{"compound": "cubic yttrium(III) oxide", "space_group": "Ia-3", "system": "aluminum-on-yttrium substitution next to an aluminum-on-yttrium substitution, charge -1, spin 1/2, on the Y site with 6 O at a mean 2.28 Å and the Y site with 6 O at a mean 2.28 Å, about C1 symmetry, nucleus: Y with 6 O at 2.21 to 2.41 Å, with the most spin", "method": "r²SCAN on HSE06 geometries", "remark": "hardly checked against measurements for such a metal; the orbital term is left out, and may be large; the isotropic part lacks core polarization", "isotropic part of the ⁸⁹Y hyperfine tensor [MHz]": -45.6, "⁸⁹Y dipolar hyperfine coupling constant T (A∥ = A_iso + 2T) [MHz]": -4.37}
{"compound": "amorphous InGaZnO4 with a low mass density of 4.75 g cm⁻³", "system": "In atom (bonded to 5 O; 3.36 Å from the defect) at an O vacancy (charge +2; the missing O was bonded to 2 Ga and 2 Zn; nearest metals Ga at 1.7 Å, Zn at 2.1 Å, Ga at 2.5 Å, Zn at 2.7 Å and Ga at 3.1 Å)", "method": "LAK on r²SCAN geometries", "remark": "such values missed their lab check, which had only other elements; a learned potential made the glass; includes a lasting rearrangement of the glass", "nuclear quadrupole interaction constant C_Q(¹¹⁵In) [MHz]": -411}
{"compound": "Mo_W defect in freestanding single-layer 2H-WS2 at −2% biaxial strain", "method": "dielectric-dependent range-separated hybrid r²SCAN", "remark": "a charge is only barely stable; such values missed their lab check", "(0/-) defect level above the top of the valence band [eV]": 3.06, "(0/-) defect level below the bottom of the conduction band [eV]": 0.06, "(0/-1) transition level referenced to vacuum [eV]": -3.30}
{"compound": "subsurface O migration toward the (0001) surface of Ru", "system": "O coverage 15.7 atoms/nm² (9 per cell), most weakly bound atom moving from its most stable subsurface site (depth ≤ 2.15 Å) to its most stable surface site, the rest staying adsorbed", "method": "r²SCAN+rVV10 on rescaled rev-vdW-DF2 geometries", "remark": "not checked against measurements", "overall barrier height excluding zero-point energy [eV]": 2.66}
{"compound": "SiH2Cl2 adsorbed on (100)-oriented, Co/Si-terminated CoSi after prior adsorption of 3.4 CH2CHCH2 per nm²", "system": "lateral cell area: 1.17 nm²", "method": "r²SCAN+rVV10//rev-vdW-DF2", "remark": "the same calculation in rev-vdW-DF2 missed its lab check on clean surfaces; the layer rearranges into a higher form than its reference, and a lower one may exist; an adsorbed state may be short-lived; it may split as it lands; the slab's lower magnetic state isn't used", "E_ads (negative if bound) [eV]": -1.37, "E_ads − E_ads(clean surface), positive if weaker [eV]": 0.50}
{"compound": "a-GeSe2", "system": "reaction Se-Se + H2S → Se-SH + H-Se of one molecule with one Se-Se bond, at one 2.34 Å bond picked for a low transition state and for a low product, with the attacked Se bonded to 1 Se and 1 Ge, and the leaving Se to 1 Se and 1 Ge at an angle of 101° to the bond", "method": "r²SCAN on r²SCAN+rVV10 geometries", "remark": "barely checked against measurements; a learned potential made the glass; other bonds change too; probably about 0.2 eV too low, to judge by coupled cluster on molecules; a higher saddle may lie on the way; counted from a lower form of the glass", "relative TS energy ΔETS (w.r.t. the gas-phase reactant and guest-free glass) [eV]": 1.01}
{"compound": "the reaction Si2H6* → SiH3SiH2* + H* on Si-terminated tetragonal MoSi2(112) precovered with 8.1 Cl per nm²", "system": "1.24 nm² cell", "method": "harmonic transition-state theory on optB88-vdW//rev-vdW-DF2", "remark": "the same calculation in rev-vdW-DF2 missed its lab check on clean surfaces' barriers; the surface itself rearranges; the layer has a lower arrangement that the search missed; the saddle has no imaginary mode on a rigid slab; the layer rearranges into a higher form than its reference, and a lower one may exist; may include a further rebuilding of the surface", "lg(k_fwd/s⁻¹) at 200 °C": 1.3, "lg(k_fwd/s⁻¹) at 300 °C": 3.0, "lg(k_fwd/s⁻¹) at 400 °C": 4.1}
{"compound": "aqueous Si-P hydrolysis of the model cluster SiF3-PH2 (representing phosphorus-doped Si)", "system": "in neat water with 3 additional explicit waters, associative route", "method": "LC-ωPBE-D3(BJ)/SMD//B3LYP-D4", "remark": "this method missed its lab check", "G(first intermediate, adduct) − G(separated reactants) at 25 °C [kJ/mol]": 9.8, "Gibbs free energy of the second intermediate (adduct) relative to the separated reactants at 25 °C [kJ/mol]": 8.9, "Gibbs energy ΔG of transition state 3 (involving 2 hydrogen transfers) at 25 °C referenced to the reactants at infinite separation [kJ/mol]": 31.7, "Gibbs free energy of the third intermediate (adduct) relative to the separated reactants at 25 °C [kJ/mol]": -6.1, "free energy of the adduct INT4 relative to the isolated reactants at 25 °C [kJ/mol]": -36.0, "fifth transition-state Gibbs energy relative to separated reactants, Si–P bond breaking and H transfer at 25 °C [kJ/mol]": -24.8}